Relaxed structures from a DFT study of these cases:
- interstitial O in Al3Y (P63/mmc)
- interstitial O next to a vacancy of Y in Al3Y (P63/mmc)
- interstitial O next to a vacancy of Al in Al3Y (P63/mmc)

They can include metastable forms and reference structures, such as a clean host or a free molecule. Learned potentials proposed many of the starting structures, and made any amorphous part.

A periodic cell (Al216OY72), relaxed in r2SCAN:
289
Lattice="0 0 18.274 18.8951 0 0 -9.4475 16.3636 0" pbc="T T T"
Al 1.319 0.785 1.142
O 3.149 0.802 1.142
Al 4.979 0.785 1.142
Al 7.733 0.798 1.142
Al 11.217 0.798 1.142
Al 13.977 0.798 1.142
Al 17.46 0.798 1.142
Y -0.013 3.647 1.142
Y 6.311 3.647 1.142
Y 12.597 3.64 1.142
Al 9.449 3.872 1.142
Al 15.744 3.872 1.142
Al 3.149 3.964 1.142
Al -1.78 6.253 1.142
Al 1.772 6.273 1.142
Al 4.526 6.273 1.142
Al 8.079 6.253 1.142
Al 10.821 6.252 1.142
Al 14.373 6.252 1.142
Y -3.147 9.094 1.142
Y 3.149 9.094 1.142
Y 9.445 9.094 1.142
Al 0.004 9.323 1.142
Al 6.294 9.323 1.142
Al 12.597 9.32 1.142
Al -4.925 11.702 1.142
Al -1.366 11.696 1.142
Al 1.374 11.698 1.142
Al 4.925 11.698 1.142
Al 7.665 11.696 1.142
Al 11.224 11.702 1.142
Y 0.004 14.536 1.142
Y 6.295 14.536 1.142
Y -6.298 14.562 1.142
Al -3.159 14.769 1.142
Al 3.149 14.788 1.142
Al 9.457 14.769 1.142
Al 0.009 1.573 3.417
Al 6.289 1.573 3.417
Al 12.597 1.586 3.424
Y 3.149 1.794 3.414
Y 9.445 1.828 3.434
Y 15.749 1.828 3.434
Al -1.783 4.669 3.43
Al 1.775 4.665 3.43
Al 4.523 4.665 3.43
Al 8.081 4.669 3.43
Al 10.82 4.667 3.427
Al 14.373 4.667 3.427
Al -3.151 7.042 3.428
Al 3.149 7.045 3.43
Al 9.449 7.042 3.428
Y -0.002 7.273 3.432
Y 6.301 7.273 3.432
Y 12.597 7.271 3.43
Al -4.927 10.114 3.427
Al -1.367 10.114 3.429
Al 1.378 10.113 3.43
Al 4.921 10.113 3.43
Al 7.665 10.114 3.429
Al 11.226 10.114 3.427
Al -6.298 12.487 3.419
Al 0.004 12.488 3.429
Al 6.294 12.488 3.429
Y -3.138 12.711 3.43
Y 3.149 12.731 3.426
Y 9.436 12.711 3.43
Al -1.76 15.567 3.429
Al 1.781 15.577 3.428
Al 4.517 15.577 3.428
Al 8.058 15.567 3.429
Al -8.125 15.533 3.463
Al -4.472 15.533 3.463
Al 1.371 0.789 5.722
Al 4.928 0.789 5.722
Al 7.671 0.786 5.712
Al 11.225 0.794 5.713
Al 13.969 0.794 5.713
Al 17.523 0.786 5.712
Y 0 3.632 5.709
Y 6.298 3.632 5.709
Y 12.597 3.638 5.711
Al 3.149 3.874 5.71
Al 9.448 3.876 5.714
Al 15.745 3.876 5.714
Al -1.778 6.248 5.714
Al 1.778 6.248 5.713
Al 4.521 6.248 5.713
Al 8.076 6.248 5.714
Al 10.819 6.249 5.713
Al 14.374 6.249 5.713
Y -3.147 9.092 5.713
Y 3.149 9.094 5.72
Y 9.446 9.092 5.713
Al 0.003 9.326 5.714
Al 6.296 9.326 5.714
Al 12.597 9.323 5.712
Al -4.927 11.698 5.71
Al -1.367 11.7 5.714
Al 1.375 11.7 5.712
Al 4.924 11.7 5.712
Al 7.665 11.7 5.714
Al 11.226 11.698 5.71
Y -6.298 14.545 5.709
Y 0.007 14.546 5.714
Y 6.291 14.546 5.714
Al -3.139 14.77 5.72
Al 3.149 14.783 5.713
Al 9.437 14.77 5.72
Al -0.001 1.58 7.997
Al 6.299 1.58 7.997
Al 12.597 1.586 7.997
Y 3.149 1.817 8.002
Y 9.448 1.82 7.996
Y 15.746 1.82 7.996
Al -1.777 4.662 7.996
Al 1.777 4.662 7.996
Al 4.521 4.662 7.996
Al 8.076 4.662 7.996
Al 10.819 4.664 7.996
Al 14.374 4.664 7.996
Al -3.149 7.038 7.996
Al 3.149 7.036 7.996
Al 9.447 7.038 7.996
Y 0 7.273 7.997
Y 6.298 7.273 7.997
Y 12.597 7.272 7.998
Al -4.927 10.116 7.996
Al -1.37 10.116 7.996
Al 1.372 10.118 7.998
Al 4.927 10.118 7.998
Al 7.669 10.116 7.996
Al 11.226 10.116 7.996
Al -6.298 12.49 7.994
Al 0.001 12.49 7.997
Al 6.298 12.49 7.997
Y -3.151 12.723 7.996
Y 3.149 12.729 7.997
Y 9.449 12.723 7.996
Al -8.077 15.568 7.999
Al -4.52 15.568 7.999
Al -1.775 15.571 7.997
Al 1.779 15.575 7.997
Al 4.519 15.575 7.997
Al 8.073 15.571 7.997
Al 1.37 0.788 10.279
Al 4.929 0.788 10.279
Al 7.672 0.789 10.279
Al 11.225 0.794 10.279
Al 13.968 0.794 10.279
Al 17.522 0.789 10.279
Y 0.001 3.633 10.279
Y 6.297 3.633 10.279
Y 12.597 3.638 10.279
Al 3.149 3.872 10.279
Al 9.447 3.871 10.279
Al 15.747 3.871 10.279
Al -1.777 6.245 10.279
Al 1.777 6.244 10.279
Al 4.522 6.244 10.279
Al 8.076 6.245 10.279
Al 10.817 6.246 10.279
Al 14.376 6.246 10.279
Y -3.149 9.091 10.279
Y 3.149 9.091 10.279
Y 9.447 9.091 10.279
Al 0.001 9.326 10.279
Al 6.298 9.326 10.279
Al 12.597 9.324 10.279
Al -4.928 11.698 10.279
Al -1.37 11.701 10.279
Al 1.373 11.7 10.279
Al 4.926 11.7 10.279
Al 7.668 11.701 10.279
Al 11.226 11.698 10.279
Y -6.298 14.542 10.279
Y 0.004 14.544 10.279
Y 6.295 14.544 10.279
Al -3.146 14.777 10.279
Al 3.149 14.783 10.279
Al 9.444 14.777 10.279
Al -0.001 1.58 12.561
Al 6.299 1.58 12.561
Al 12.597 1.586 12.562
Y 3.149 1.817 12.556
Y 9.448 1.82 12.562
Y 15.746 1.82 12.562
Al -1.777 4.662 12.563
Al 1.777 4.662 12.563
Al 4.521 4.662 12.563
Al 8.076 4.662 12.563
Al 10.819 4.664 12.562
Al 14.374 4.664 12.562
Al -3.149 7.038 12.562
Al 3.149 7.036 12.563
Al 9.447 7.038 12.562
Y 0 7.273 12.562
Y 6.298 7.273 12.562
Y 12.597 7.272 12.56
Al -4.927 10.116 12.562
Al -1.37 10.116 12.562
Al 1.372 10.118 12.56
Al 4.927 10.118 12.56
Al 7.669 10.116 12.562
Al 11.226 10.116 12.562
Al -6.298 12.49 12.564
Al 0.001 12.49 12.562
Al 6.298 12.49 12.562
Y -3.151 12.723 12.563
Y 3.149 12.729 12.561
Y 9.449 12.723 12.563
Al -8.077 15.568 12.559
Al -4.52 15.568 12.559
Al -1.775 15.571 12.561
Al 1.779 15.575 12.562
Al 4.519 15.575 12.562
Al 8.073 15.571 12.561
Al 1.371 0.789 14.836
Al 4.928 0.789 14.836
Al 7.671 0.786 14.846
Al 11.225 0.794 14.845
Al 13.969 0.794 14.845
Al 17.523 0.786 14.846
Y 0 3.632 14.849
Y 6.298 3.632 14.849
Y 12.597 3.638 14.847
Al 3.149 3.874 14.849
Al 9.448 3.876 14.844
Al 15.745 3.876 14.844
Al -1.778 6.248 14.845
Al 1.778 6.248 14.846
Al 4.521 6.248 14.846
Al 8.076 6.248 14.845
Al 10.819 6.249 14.845
Al 14.374 6.249 14.845
Y -3.147 9.092 14.845
Y 3.149 9.094 14.838
Y 9.446 9.092 14.845
Al 0.003 9.326 14.844
Al 6.296 9.326 14.844
Al 12.597 9.323 14.846
Al -4.927 11.698 14.848
Al -1.367 11.7 14.845
Al 1.375 11.7 14.846
Al 4.924 11.7 14.846
Al 7.665 11.7 14.845
Al 11.226 11.698 14.848
Y -6.298 14.545 14.85
Y 0.007 14.546 14.844
Y 6.291 14.546 14.844
Al -3.139 14.77 14.838
Al 3.149 14.783 14.845
Al 9.437 14.77 14.838
Al 0.009 1.573 17.141
Al 6.289 1.573 17.141
Al 12.597 1.586 17.134
Y 3.149 1.794 17.145
Y 9.445 1.828 17.124
Y 15.749 1.828 17.124
Al -1.783 4.669 17.129
Al 1.775 4.665 17.128
Al 4.523 4.665 17.128
Al 8.081 4.669 17.129
Al 10.82 4.667 17.131
Al 14.373 4.667 17.131
Al -3.151 7.042 17.13
Al 3.149 7.045 17.129
Al 9.449 7.042 17.13
Y -0.002 7.273 17.127
Y 6.301 7.273 17.127
Y 12.597 7.271 17.129
Al -4.927 10.114 17.131
Al -1.367 10.114 17.129
Al 1.378 10.113 17.128
Al 4.921 10.113 17.128
Al 7.665 10.114 17.129
Al 11.226 10.114 17.131
Al -6.298 12.487 17.139
Al 0.004 12.488 17.129
Al 6.294 12.488 17.129
Y -3.138 12.711 17.128
Y 3.149 12.731 17.132
Y 9.436 12.711 17.128
Al -8.125 15.533 17.095
Al -4.472 15.533 17.095
Al -1.76 15.567 17.129
Al 1.781 15.577 17.131
Al 4.517 15.577 17.131
Al 8.058 15.567 17.129

A periodic cell (Al216OY72), relaxed in r2SCAN:
289
Lattice="0 0 18.274 18.8951 0 0 -9.4475 16.3636 0" pbc="T T T"
Al 1.447 0.836 1.142
Al 4.851 0.836 1.142
Al 7.66 0.81 1.142
Al 11.221 0.799 1.142
Al 13.973 0.799 1.142
Al 17.533 0.81 1.142
O 3.149 1.818 1.142
Y 12.597 3.64 1.142
Y -0.078 3.681 1.142
Y 6.376 3.681 1.142
Al 3.149 3.784 1.142
Al 9.467 3.884 1.142
Al 15.726 3.884 1.142
Al 1.767 6.229 1.142
Al 4.531 6.229 1.142
Al -1.799 6.257 1.142
Al 8.097 6.257 1.142
Al 10.835 6.256 1.142
Al 14.359 6.256 1.142
Y -3.152 9.089 1.142
Y 3.149 9.086 1.142
Y 9.451 9.089 1.142
Al -0.004 9.318 1.142
Al 6.303 9.318 1.142
Al 12.597 9.307 1.142
Al -4.928 11.678 1.142
Al -1.38 11.701 1.142
Al 1.367 11.698 1.142
Al 4.931 11.698 1.142
Al 7.679 11.701 1.142
Al 11.227 11.678 1.142
Y -6.298 14.456 1.142
Y -0.004 14.548 1.142
Y 6.302 14.548 1.142
Al -3.169 14.78 1.142
Al 3.149 14.785 1.142
Al 9.468 14.78 1.142
Al 0.023 1.599 3.415
Al 6.276 1.599 3.415
Al 12.597 1.59 3.426
Y 9.436 1.825 3.422
Y 15.757 1.825 3.422
Al 1.776 4.635 3.415
Al 4.523 4.635 3.415
Al -1.797 4.674 3.438
Al 8.096 4.674 3.438
Al 10.828 4.667 3.431
Al 14.366 4.667 3.431
Al -3.157 7.044 3.431
Al 3.149 7.011 3.417
Al 9.456 7.044 3.431
Y 0 7.259 3.422
Y 6.298 7.259 3.422
Y 12.597 7.273 3.437
Al -4.926 10.107 3.431
Al -1.377 10.114 3.426
Al 1.364 10.116 3.423
Al 4.934 10.116 3.423
Al 7.675 10.114 3.426
Al 11.225 10.107 3.431
Al -6.298 12.47 3.438
Al -0.004 12.487 3.423
Al 6.303 12.487 3.423
Y -3.161 12.734 3.422
Y 3.149 12.727 3.422
Y 9.459 12.734 3.422
Al -8.051 15.584 3.415
Al -4.545 15.584 3.415
Al -1.801 15.585 3.417
Al 1.781 15.578 3.423
Al 4.518 15.578 3.423
Al 8.1 15.585 3.417
Y 3.149 1.818 3.551
Al 1.346 0.777 5.74
Al 4.952 0.777 5.74
Al 7.673 0.792 5.712
Al 11.223 0.794 5.707
Al 13.97 0.794 5.707
Al 17.52 0.792 5.712
Y 0 3.636 5.721
Y 6.299 3.636 5.721
Y 12.597 3.636 5.717
Al 3.149 3.9 5.74
Al 9.452 3.871 5.715
Al 15.742 3.871 5.715
Al -1.78 6.25 5.715
Al 1.776 6.249 5.712
Al 4.523 6.249 5.712
Al 8.078 6.25 5.715
Al 10.821 6.248 5.716
Al 14.372 6.248 5.716
Y -3.149 9.091 5.717
Y 3.149 9.088 5.697
Y 9.447 9.091 5.717
Al -0.001 9.322 5.707
Al 6.299 9.322 5.707
Al 12.597 9.323 5.716
Al -4.925 11.697 5.715
Al -1.375 11.702 5.707
Al 1.369 11.7 5.705
Al 4.929 11.7 5.705
Al 7.673 11.702 5.707
Al 11.223 11.697 5.715
Y -6.298 14.545 5.721
Y -0.002 14.547 5.697
Y 6.3 14.547 5.697
Al -3.148 14.777 5.712
Al 3.149 14.782 5.705
Al 9.446 14.777 5.712
Al -0.009 1.581 8.004
Al 6.307 1.581 8.004
Al 12.597 1.579 7.995
Y 3.149 1.818 8.005
Y 9.452 1.819 7.998
Y 15.741 1.819 7.998
Al -1.779 4.663 7.997
Al 1.776 4.672 8.004
Al 4.522 4.672 8.004
Al 8.077 4.663 7.997
Al 10.82 4.664 7.998
Al 14.374 4.664 7.998
Al -3.151 7.038 7.998
Al 3.149 7.047 7.993
Al 9.449 7.038 7.998
Y -0.003 7.276 7.998
Y 6.301 7.276 7.998
Y 12.597 7.273 7.998
Al -4.928 10.116 7.998
Al -1.367 10.12 7.995
Al 1.374 10.118 7.991
Al 4.925 10.118 7.991
Al 7.666 10.12 7.995
Al 11.226 10.116 7.998
Al -6.298 12.491 7.997
Al 0.002 12.494 7.991
Al 6.296 12.494 7.991
Y -3.148 12.723 7.998
Y 3.149 12.727 7.988
Y 9.446 12.723 7.998
Al -8.083 15.566 8.004
Al -4.514 15.566 8.004
Al -1.77 15.567 7.993
Al 1.778 15.569 7.991
Al 4.521 15.569 7.991
Al 8.068 15.567 7.993
Al 1.366 0.788 10.279
Al 4.933 0.788 10.279
Al 7.677 0.787 10.279
Al 11.228 0.786 10.279
Al 13.966 0.786 10.279
Al 17.516 0.787 10.279
Y 0 3.636 10.279
Y 6.299 3.636 10.279
Y 12.597 3.632 10.279
Al 3.149 3.878 10.279
Al 9.448 3.873 10.279
Al 15.745 3.873 10.279
Al -1.78 6.246 10.279
Al 8.078 6.246 10.279
Al 10.821 6.247 10.279
Al 14.373 6.247 10.279
Al 1.778 6.255 10.279
Al 4.52 6.255 10.279
Y -3.146 9.093 10.279
Y 3.149 9.099 10.279
Y 9.444 9.093 10.279
Al 0.004 9.331 10.279
Al 6.294 9.331 10.279
Al 12.597 9.324 10.279
Al -4.928 11.699 10.279
Al -1.365 11.702 10.279
Al 1.376 11.704 10.279
Al 4.922 11.704 10.279
Al 7.663 11.702 10.279
Al 11.227 11.699 10.279
Y -6.298 14.545 10.279
Y 0.007 14.541 10.279
Y 6.291 14.541 10.279
Al -3.141 14.776 10.279
Al 3.149 14.775 10.279
Al 9.439 14.776 10.279
Al -0.009 1.581 12.554
Al 6.307 1.581 12.554
Al 12.597 1.579 12.563
Y 3.149 1.818 12.553
Y 9.452 1.819 12.56
Y 15.741 1.819 12.56
Al -1.779 4.663 12.561
Al 1.776 4.672 12.554
Al 4.522 4.672 12.554
Al 8.077 4.663 12.561
Al 10.82 4.664 12.56
Al 14.374 4.664 12.56
Al -3.151 7.038 12.56
Al 3.149 7.047 12.566
Al 9.449 7.038 12.56
Y -0.003 7.276 12.56
Y 6.301 7.276 12.56
Y 12.597 7.273 12.56
Al -4.928 10.116 12.56
Al -1.367 10.12 12.563
Al 1.374 10.118 12.568
Al 4.925 10.118 12.568
Al 7.666 10.12 12.563
Al 11.226 10.116 12.56
Al -6.298 12.491 12.561
Al 0.002 12.494 12.568
Al 6.296 12.494 12.568
Y -3.148 12.723 12.56
Y 3.149 12.727 12.57
Y 9.446 12.723 12.56
Al -8.083 15.566 12.554
Al -4.514 15.566 12.554
Al -1.77 15.567 12.566
Al 1.778 15.569 12.568
Al 4.521 15.569 12.568
Al 8.068 15.567 12.566
Al 1.346 0.777 14.818
Al 4.952 0.777 14.818
Al 7.673 0.792 14.847
Al 17.52 0.792 14.847
Y 0 3.636 14.837
Y 6.299 3.636 14.837
Y 12.597 3.636 14.841
Al 3.149 3.9 14.818
Al 9.452 3.871 14.843
Al 15.742 3.871 14.843
Al -1.78 6.25 14.843
Al 1.776 6.249 14.847
Al 4.523 6.249 14.847
Al 8.078 6.25 14.843
Al 10.821 6.248 14.843
Al 14.372 6.248 14.843
Y -3.149 9.091 14.841
Y 9.447 9.091 14.841
Al 12.597 9.323 14.843
Al -4.925 11.697 14.843
Al 11.223 11.697 14.843
Y -6.298 14.545 14.837
Al -3.148 14.777 14.847
Al 9.446 14.777 14.847
Al 11.223 0.794 14.851
Al 13.97 0.794 14.851
Y 3.149 9.088 14.861
Al -0.001 9.322 14.851
Al 6.299 9.322 14.851
Al -1.375 11.702 14.851
Al 1.369 11.7 14.853
Al 4.929 11.7 14.853
Al 7.673 11.702 14.851
Y -0.002 14.547 14.861
Y 6.3 14.547 14.861
Al 3.149 14.782 14.853
Y 3.149 1.818 17.007
Al 0.023 1.599 17.143
Al 6.276 1.599 17.143
Al 12.597 1.59 17.132
Y 9.436 1.825 17.137
Y 15.757 1.825 17.137
Al 1.776 4.635 17.143
Al 4.523 4.635 17.143
Al -1.797 4.674 17.121
Al 8.096 4.674 17.121
Al 10.828 4.667 17.127
Al 14.366 4.667 17.127
Al -3.157 7.044 17.127
Al 3.149 7.011 17.141
Al 9.456 7.044 17.127
Y 0 7.259 17.137
Y 6.298 7.259 17.137
Y 12.597 7.273 17.121
Al -4.926 10.107 17.127
Al -1.377 10.114 17.132
Al 1.364 10.116 17.135
Al 4.934 10.116 17.135
Al 7.675 10.114 17.132
Al 11.225 10.107 17.127
Al -6.298 12.47 17.121
Al -0.004 12.487 17.135
Al 6.303 12.487 17.135
Y -3.161 12.734 17.137
Y 3.149 12.727 17.137
Y 9.459 12.734 17.137
Al -8.051 15.584 17.143
Al -4.545 15.584 17.143
Al -1.801 15.585 17.141
Al 1.781 15.578 17.135
Al 4.518 15.578 17.135
Al 8.1 15.585 17.141

A periodic cell (Al216OY71), relaxed in r2SCAN:
288
Lattice="0 0 18.274 18.8951 0 0 -9.4475 16.3636 0" pbc="T T T"
Al 7.685 0.784 1.147
Al 11.21 0.784 1.147
Al 1.383 0.952 1.14
Al 17.512 0.952 1.14
Y 6.266 3.63 1.146
Y 12.629 3.63 1.146
Al 3.016 3.781 1.14
Al 15.879 3.781 1.14
Al 9.448 3.857 1.143
Al -1.633 6.176 1.14
Al 1.633 6.176 1.14
Al 4.429 6.193 1.137
Al 8.076 6.235 1.143
Al 10.819 6.235 1.143
Al 14.466 6.193 1.137
Y -3.128 9.066 1.146
Y 3.128 9.066 1.146
Y 9.448 9.091 1.138
Al 6.289 9.331 1.143
Al 12.606 9.331 1.143
Al -4.915 11.708 1.143
Al -1.372 11.718 1.147
Al 1.372 11.718 1.147
Al 4.915 11.708 1.143
Al 7.66 11.706 1.143
Al 11.235 11.706 1.143
Y -6.309 14.576 1.146
Y 6.309 14.576 1.146
Al -3.135 14.771 1.147
Al 3.135 14.771 1.147
Al 9.448 14.886 1.137
Al 4.955 0.776 1.151
Al 13.94 0.776 1.151
Al 0 9.358 1.151
Y 0 14.545 1.152
Al 6.315 1.574 3.429
Al 12.58 1.574 3.429
Al 0 1.801 3.367
Y 9.448 1.815 3.434
Al -1.59 4.554 3.367
Al 1.59 4.554 3.367
Al 4.44 4.631 3.412
Al 14.456 4.631 3.412
Al 8.074 4.656 3.42
Al 10.821 4.656 3.42
Al -3.081 6.984 3.412
Al 3.081 6.984 3.412
Al 9.448 7.035 3.418
Y 6.261 7.251 3.402
Y 12.634 7.251 3.402
Al -4.92 10.119 3.42
Al -1.372 10.136 3.429
Al 1.372 10.136 3.429
Al 4.92 10.119 3.42
Al 7.667 10.119 3.418
Al 11.228 10.119 3.418
Al -6.293 12.498 3.42
Al 0 12.508 3.435
Al 6.293 12.498 3.42
Y -3.146 12.729 3.434
Y 3.146 12.729 3.434
Y 9.448 12.771 3.402
Al -4.504 15.562 3.429
Al -1.764 15.564 3.435
Al 1.764 15.564 3.435
Al 4.504 15.562 3.429
Al -8.089 15.658 3.412
Al 8.089 15.658 3.412
Y 3.192 1.794 3.467
Y 15.703 1.794 3.467
Y 0 7.322 3.467
Al 1.357 0.811 5.708
Al 4.944 0.782 5.721
Al 7.676 0.79 5.718
Al 11.22 0.79 5.718
Al 13.951 0.782 5.721
Al 17.538 0.811 5.708
Y 6.283 3.636 5.695
Y 12.612 3.636 5.695
Al 3.125 3.874 5.708
Al 9.448 3.871 5.708
Al 15.77 3.874 5.708
Al -1.768 6.224 5.708
Al 1.768 6.224 5.708
Al 4.499 6.234 5.697
Al 8.075 6.247 5.697
Al 10.82 6.247 5.697
Al 14.396 6.234 5.697
Y -3.141 9.077 5.695
Y 3.141 9.077 5.695
Y 9.448 9.091 5.701
Al 0 9.345 5.721
Al 6.298 9.325 5.697
Al 12.597 9.325 5.697
Al -4.927 11.701 5.708
Al -1.373 11.707 5.718
Al 1.373 11.707 5.718
Al 4.927 11.701 5.708
Al 7.671 11.701 5.697
Al 11.225 11.701 5.697
Y 0 14.545 5.727
Y -6.306 14.559 5.695
Y 6.306 14.559 5.695
Al -3.145 14.776 5.718
Al 3.145 14.776 5.718
Al 9.448 14.805 5.697
Y 0 3.636 5.811
Al 0 1.556 8.011
Al 6.297 1.588 7.995
Al 12.598 1.588 7.995
Y 3.145 1.821 7.988
Y 9.448 1.821 8.001
Y 15.75 1.821 7.988
Al -1.801 4.676 8.011
Al 1.801 4.676 8.011
Al 4.528 4.666 7.99
Al 8.074 4.667 7.987
Al 10.821 4.667 7.987
Al 14.367 4.666 7.99
Al -3.156 7.043 7.99
Al 3.156 7.043 7.99
Al 9.448 7.041 7.988
Y 0 7.267 7.988
Y 6.302 7.275 7.983
Y 12.593 7.275 7.983
Al -4.93 10.113 7.987
Al -1.374 10.114 7.995
Al 1.374 10.114 7.995
Al 4.93 10.113 7.987
Al 7.672 10.116 7.988
Al 11.223 10.116 7.988
Al -6.303 12.492 7.987
Al 0 12.49 7.998
Al 6.303 12.492 7.987
Y -3.152 12.726 8.001
Y 3.152 12.726 8.001
Y 9.448 12.723 7.983
Al -8.075 15.564 7.99
Al -4.525 15.571 7.995
Al -1.78 15.573 7.998
Al 1.78 15.573 7.998
Al 4.525 15.571 7.995
Al 8.075 15.564 7.99
Al 1.376 0.779 10.275
Al 4.921 0.795 10.278
Al 7.665 0.792 10.277
Al 11.23 0.792 10.277
Al 13.974 0.795 10.278
Al 17.519 0.779 10.275
Y 0 3.636 10.264
Y 6.304 3.638 10.279
Y 12.591 3.638 10.279
Al 3.163 3.874 10.275
Al 9.448 3.883 10.278
Al 15.733 3.874 10.275
Al -1.787 6.257 10.275
Al 1.787 6.257 10.275
Al 4.528 6.251 10.279
Al 8.075 6.252 10.281
Al 10.82 6.252 10.281
Al 14.367 6.251 10.279
Y -3.154 9.095 10.279
Y 3.154 9.095 10.279
Y 9.448 9.091 10.281
Al 0 9.319 10.278
Al 6.303 9.322 10.281
Al 12.592 9.322 10.281
Al -4.937 11.695 10.278
Al -1.369 11.697 10.277
Al 1.369 11.697 10.277
Al 4.937 11.695 10.278
Al 7.676 11.699 10.281
Al 11.22 11.699 10.281
Y -6.297 14.54 10.279
Y 0 14.545 10.274
Y 6.297 14.54 10.279
Al -3.152 14.784 10.277
Al 3.152 14.784 10.277
Al 9.448 14.771 10.279
Al 0 1.551 12.535
Al -1.806 4.679 12.535
Al 1.806 4.679 12.535
Al 6.302 1.586 12.561
Al 12.593 1.586 12.561
Y 3.148 1.819 12.563
Y 9.448 1.82 12.554
Y 15.747 1.819 12.563
Al 4.521 4.664 12.568
Al 8.074 4.663 12.572
Al 10.821 4.663 12.572
Al 14.374 4.664 12.568
Al -3.151 7.038 12.568
Al 3.151 7.038 12.568
Al 9.448 7.038 12.573
Y 0 7.271 12.563
Y 6.295 7.271 12.581
Y 12.6 7.271 12.581
Al -4.926 10.115 12.572
Al -1.375 10.119 12.561
Al 1.375 10.119 12.561
Al 4.926 10.115 12.572
Al 7.67 10.117 12.573
Al 11.225 10.117 12.573
Al -6.3 12.495 12.572
Al 0 12.495 12.557
Al 6.3 12.495 12.572
Y -3.151 12.726 12.554
Y 3.151 12.726 12.554
Y 9.448 12.731 12.581
Al -8.077 15.571 12.568
Al -4.52 15.568 12.561
Al -1.776 15.571 12.557
Al 1.776 15.571 12.557
Al 4.52 15.568 12.561
Al 8.077 15.571 12.568
Y 0 3.636 14.709
Al 4.959 0.773 14.834
Al 7.683 0.787 14.841
Al 11.212 0.787 14.841
Al 13.936 0.773 14.834
Al 0 9.362 14.834
Al -1.374 11.715 14.841
Al 1.374 11.715 14.841
Y 0 14.545 14.831
Al -3.138 14.771 14.841
Al 3.138 14.771 14.841
Al 1.361 0.831 14.872
Al 17.534 0.831 14.872
Y 6.277 3.631 14.862
Y 12.618 3.631 14.862
Al 3.11 3.86 14.872
Al 9.448 3.865 14.852
Al 15.785 3.86 14.872
Al -1.749 6.218 14.872
Al 1.749 6.218 14.872
Al 4.488 6.228 14.863
Al 8.076 6.242 14.86
Al 10.819 6.242 14.86
Al 14.407 6.228 14.863
Y -3.134 9.075 14.862
Y 3.134 9.075 14.862
Y 9.448 9.091 14.861
Al 6.294 9.328 14.86
Al 12.601 9.328 14.86
Al -4.922 11.704 14.852
Al 4.922 11.704 14.852
Al 7.666 11.703 14.86
Al 11.229 11.703 14.86
Y -6.304 14.567 14.862
Y 6.304 14.567 14.862
Al 9.448 14.817 14.863
Al 6.327 1.568 17.136
Al 12.568 1.568 17.136
Y 3.256 1.756 17.106
Y 9.448 1.812 17.131
Y 15.639 1.756 17.106
O 0 3.636 17.091
Al 4.465 4.621 17.148
Al 8.069 4.65 17.139
Al 10.826 4.65 17.139
Al 14.43 4.621 17.148
Al -3.086 7.011 17.148
Al 3.086 7.011 17.148
Al 9.448 7.028 17.138
Y 0 7.397 17.106
Al -4.912 10.117 17.139
Al -1.372 10.15 17.136
Al 1.372 10.15 17.136
Al 4.912 10.117 17.139
Al 7.661 10.122 17.138
Al 11.234 10.122 17.138
Al -6.291 12.506 17.139
Al 0 12.52 17.131
Al 6.291 12.506 17.139
Y -3.144 12.73 17.131
Y 3.144 12.73 17.131
Al -8.068 15.641 17.148
Al -4.493 15.555 17.136
Al -1.754 15.558 17.131
Al 1.754 15.558 17.131
Al 4.493 15.555 17.136
Al 8.068 15.641 17.148
Al 0 1.764 17.215
Al -1.622 4.573 17.215
Al 1.622 4.573 17.215
Y 6.268 7.255 17.153
Y 12.627 7.255 17.153
Y 9.448 12.762 17.153
